Simulation summary

| Formula | Symmetry | Case | Theory | Theoretical Eg^dir [eV] |
|---|---|---|---|---|
| InB4N5 | Imm2 | under 4.5 GPa | SCAN+rVV10 | 2.639 |